DFT results

crystal & case & theory & remark & ¹¹⁵In NMR quadrupolar coupling parameter C_Q [MHz] & η (EFG) \\
\hline
amorphous In-Ga-Zn oxide (In:Ga:Zn = 1:1:2) & In atom (neighbours O at 2.17, 2.24, 2.27, 2.31 and 2.37 Å; H at 1.76 Å; nearest metal In at 3.33 Å; 1.76 Å from the defect) at an O vacancy holding two H (charge 0; as two H on metals; the missing O was bonded to 2 In and 2 Zn; nearest metals Zn at 1.8 Å, In at 2.2 Å, In at 2.4 Å, Zn at 3.0 Å and Ga at 3.4 Å) & HSE06 on r2SCAN geometries & such values missed their lab check, which had only other elements; a learned potential made the glass & -362 & 0.38 \\